Simulation summary

Hf3Mn2Ag (P4/mmm), Au_Ag, 1 out of 4 by DFT (PBEsol) → N(E) within ~0.4 eV of E_F 0.870 states/eV per atom